Within r²SCAN, SnGe8Si3 (space group P3m1) (remark: doubtful: it includes the strain energy of another functional's geometry) is found to have an E$_{f}$ of 0.1 eV per atom. Cs2HfO3 (space group Cmce) was studied in PBEsol, where its E$_{f}$ equals -2.5 eV per atom. Within HSE06, V2SSe3 (space group Pmm2) (remark: doubtful: it includes the strain energy of another functional's geometry) is found to have an E$_{f}$ of -0.9 eV per atom. Within PET-OMat-S (machine-learned potential), PdAgSn$_{6}$ (space group R-3) is found to have an E$_{f}$ of -0.1 eV per atom. PbO$_{2}$ (lead(IV) oxide) (space group Pnma) was studied in LAK (remark: doubtful: it includes the strain energy of another functional's geometry), where its E$_{f}$ equals -1.0 eV per atom. In the lab, PbO2 (tetragonal, P42/mnm) shows a formation enthalpy of -277.4 kJ/mol (298 K). Ge2PtSe2Te2 (space group C2/m) was studied in PET-OMat-S (machine-learned potential) (remark: doubtful: it includes the strain energy of another functional's geometry), where its E$_{f}$ equals -0.3 eV per atom. W$_{5}$Cu (space group P4/mmm) was studied in HSE06, where its E$_{f}$ equals 0.3 eV per atom. CaAu$_{3}$Ni$_{2}$ (space group P6/mmm) was studied in vdW-DF-cx, where its E$_{f}$ equals -0.2 eV per atom.